Simulation summary

orthorhombic Cs3Rb2Ca2As3 (Imm2, no. 44) was studied in RPBE (remark: doubtful: it includes the strain energy of another functional's geometry), where its excess enthalpy over a mechanical mixture of I4/mmm Rb5Ca2As3 and I4/mmm Cs5Ca2As3 equals 3.278 meV per atom.